- 3C-SiC (space group F-43m), Ti on Si's site, neutral: DFT-r2SCAN d(Ti–C) for the 4 closest C atoms 2.00 Å, Ti–C bond-stretching force constant (4 nearest C neighbours) 12.3 eV/Å²